First-principles data

Crystal	System	Theory	Remark	Result
organosilicate glass (SiCOH) with two methyl groups to three Si (modelled as Si27C18O45H54)	one Ar atom	transition-state theory on PBE0-D3(BJ) on r2SCAN+rVV10 geometries	not checked against measurements; the glass is a bond-switching model; uncertain by an order of magnitude or more; a real film may be far more permeable; in some cells what the saddle joins is unconfirmed, or the top is approximate, as no saddle converged	base-10 logarithm of the dilute-gas permeability P in mol/(m s Pa) at 25 °C, median across 5 cells -17.1; base-10 logarithm of the dilute-gas permeability P in mol/(m s Pa) at 200 °C, median across 5 cells -15.8; base-10 logarithm of the dilute-gas permeability P in mol/(m s Pa) at 400 °C, median across 5 cells -15.1
organosilicate glass (SiCOH) with CH2 as a quarter of its bridges (modelled as Si32C16O48H32)	one CH4 molecule	transition-state theory on rev-vdW-DF2 on r2SCAN+rVV10 geometries	not checked against measurements; the glass is a bond-switching model; uncertain by an order of magnitude or more; a real film may be far more permeable; in some cells one of the path's saddles is unconfirmed, so the barrier may be too low	base-10 logarithm of the dilute-gas permeability P in mol/(m s Pa) at 25 °C, median across 5 cells -33.1; base-10 logarithm of the dilute-gas permeability P in mol/(m s Pa) at 200 °C, median across 5 cells -26.3; base-10 logarithm of the dilute-gas permeability P in mol/(m s Pa) at 400 °C, median across 5 cells -22.8
SiO₂ in non-crystalline form	one Cl2 molecule, single-cell bottleneck in a ring containing 9 silicon and 9 oxygen atoms, center-to-nearest-atom distance 2.17 Å in the pristine glass, closest approach 2.71 Å between Cl and O	transition-state theory on r2SCAN+rVV10	not checked against measurements; a learned potential made the glass; may hold only below about 10^2 Pa; uncertain by an order of magnitude or more; a real film may be far more permeable	log₁₀ gas permeability in mol·m/(m²·s·Pa), that cell, dilute limit, 25 °C -37.6
hydrogenated amorphous carbon (a-C:H, 36 at.% H, C₉₆H₅₄ cell)	one Ne atom, bottleneck in one amorphous cell, ringed by 27 C atoms, centred 1.46 Å from the closest atom of the unperturbed matrix, shortest contact d(Ne–H) = 1.97 Å	transition-state theory on r2SCAN+rVV10	not checked against measurements; the glass is a bond-switching model; uncertain by an order of magnitude or more; a real film may be far more permeable	log₁₀ gas permeability in mol·m/(m²·s·Pa), that cell, dilute limit, 25 °C -26.9; log₁₀ gas permeability in mol·m/(m²·s·Pa), that cell, dilute limit, 200 °C -21.9; log₁₀ gas permeability in mol·m/(m²·s·Pa), that cell, dilute limit, 400 °C -19.4
amorphous SiO2 with one OH group to six Si (modelled as Si36O75H6)	one Kr atom	transition-state theory on PBE0-D3(BJ) on r2SCAN+rVV10 geometries	not checked against measurements; the glass is a bond-switching model; may hold only below about 10^5 Pa; uncertain by an order of magnitude or more; a real film may be far more permeable	base-10 logarithm of the dilute-gas permeability P in mol/(m s Pa) at 25 °C, median across 5 cells -38.7
amorphous silicon oxycarbide with 9% C and no H (modelled as Si42C10O64)	one Kr atom	transition-state theory on r2SCAN+rVV10	not checked against measurements; the glass is a bond-switching model; may hold only below about 10^4 Pa; uncertain by an order of magnitude or more; a real film may be far more permeable	base-10 logarithm of the dilute-gas permeability P in mol/(m s Pa) at 25 °C, median across 5 cells -37.7
Si₃₂P₄O₇₄ model of phosphosilicate glass with one phosphorus atom per eight silicon atoms	one N2 molecule, at the bottleneck of one simulation cell, within a ring of 8 Si, 2 P and 10 O, centered 2.22 Å from the nearest atom of the unperturbed glass, shortest contact N···O 2.73 Å	transition-state theory on r2SCAN+rVV10	not checked against measurements; the glass is a bond-switching model; uncertain by an order of magnitude or more; a real film may be far more permeable	log₁₀ gas permeability in mol·m/(m²·s·Pa), that cell, dilute limit, 25 °C -28.9; log₁₀ gas permeability in mol·m/(m²·s·Pa), that cell, dilute limit, 200 °C -23.8; log₁₀ gas permeability in mol·m/(m²·s·Pa), that cell, dilute limit, 400 °C -21.1; log₁₀ gas permeability in mol·m/(m²·s·Pa), that cell, dilute limit, 900 °C -18.3
F-doped silicon oxide (SiOF) with 7 at.% F (amorphous Si₃₆F₈O₆₈ model)	one HF molecule, single-cell bottleneck in a ring containing 8 silicon and 8 oxygen atoms, center-to-nearest-atom distance 2.23 Å in the pristine glass, closest approach 1.76 Å between H and O	transition-state theory on r2SCAN+rVV10	not checked against measurements; the glass is a bond-switching model; uncertain by an order of magnitude or more; a real film may be far more permeable	log₁₀ gas permeability in mol·m/(m²·s·Pa), that cell, dilute limit, 200 °C -14.0; log₁₀ gas permeability in mol·m/(m²·s·Pa), that cell, dilute limit, 400 °C -14.2; log₁₀ gas permeability in mol·m/(m²·s·Pa), that cell, dilute limit, 900 °C -14.3
a-SiC:H with 42 at.% H (modeled as Si₄₀C₄₄H₆₀)	one HF molecule	transition-state theory on rev-vdW-DF2 on r2SCAN+rVV10 geometries	not checked against measurements; the glass is a bond-switching model; may hold only below about 10^4 Pa; uncertain by an order of magnitude or more; a real film may be far more permeable	base-10 logarithm of the dilute-gas permeability P in mol/(m s Pa) at 25 °C, median across 5 cells -29.3
Si₄O₅N₂ in non-crystalline form	one Kr atom	transition-state theory on r2SCAN on r2SCAN+rVV10 geometries	not checked against measurements; a learned potential made the glass; uncertain by an order of magnitude or more; a real film may be far more permeable	base-10 logarithm of the dilute-gas permeability P in mol/(m s Pa) at 25 °C, median across 5 cells -71.5; base-10 logarithm of the dilute-gas permeability P in mol/(m s Pa) at 200 °C, median across 5 cells -50.3; base-10 logarithm of the dilute-gas permeability P in mol/(m s Pa) at 400 °C, median across 5 cells -39.6; base-10 logarithm of the dilute-gas permeability P in mol/(m s Pa) at 900 °C, median across 5 cells -28.7
BPSG with an atomic ratio B:P:Si = 3:2:14 (modeled as Si₂₈B₆P₄O₇₅)	one H2O molecule, at the bottleneck in one glass model, encircled by 7 Si, 1 B, 3 P and 11 O atoms, centred 2.12 Å from the closest atom of the undistorted host, tightest contact 1.80 Å from guest H to host O	transition-state theory on r2SCAN+rVV10	not checked against measurements; the glass is a bond-switching model; uncertain by an order of magnitude or more; a real film may be far more permeable	log₁₀ gas permeability in mol·m/(m²·s·Pa), that cell, dilute limit, 200 °C -14.8; log₁₀ gas permeability in mol·m/(m²·s·Pa), that cell, dilute limit, 400 °C -14.9; log₁₀ gas permeability in mol·m/(m²·s·Pa), that cell, dilute limit, 900 °C -14.9
a-SiCN:H with 39 at.% H (modeled as Si₃₆N₂₂C₂₈H₅₄)	one CO2 molecule, in the ring of 12 Si, 5 C and 7 N atoms forming one cell's bottleneck, centered 1.79 Å from the closest atom of the undeformed glass, with a closest contact of 1.99 Å between O and H	transition-state theory on r2SCAN+rVV10	not checked against measurements; the glass is a bond-switching model; for the intact gas, which may also react with the glass; uncertain by an order of magnitude or more; a real film may be far more permeable	log₁₀ gas permeability in mol·m/(m²·s·Pa), that cell, dilute limit, 200 °C -28.6; log₁₀ gas permeability in mol·m/(m²·s·Pa), that cell, dilute limit, 400 °C -24.8